Formula; Case; Theory; Remark; Result
amorphous SiO₂ with 4.1×10¹⁴ OH/cm²; reaction O-H* + Si(OEt)4 → O-Si(OEt)3* + EtOH (first ligand exchange), 1.45 nm² supercell; rev-vdW-DF2//r2SCAN+rVV10; "not checked against measurements; one patch of a glass that a learned potential made"; "adsorption energy before reaction (negative if bound) -1.44 eV; reaction energy (from the separated reactants to the separated products) -0.85 eV; reaction energy (from the separated reactants to the separated products, at the best site found) -0.97 eV; reaction energy (from the separated reactants to the adsorbed products, before desorption) -1.39 eV; desorption energy of the gaseous product 0.54 eV"
H-covered Si(001)-2×1, strained by +1.5% in its plane; "reaction BH3(g) + H* → BH2* + H2(g) (exchange with a surface group; the two bonds swap partners) at a surface Si atom, 2.44 nm² cell"; ωB97M-V//r2SCAN+rVV10 with a CCSD(T) cluster correction; not checked against measurements; "adsorption energy before reaction (negative if bound) -0.62 eV; reaction energy (from the separated reactants to the separated products) 0.08 eV; reaction energy (from the separated reactants to the adsorbed products, before desorption) 0.02 eV; desorption energy of the gaseous product 0.06 eV"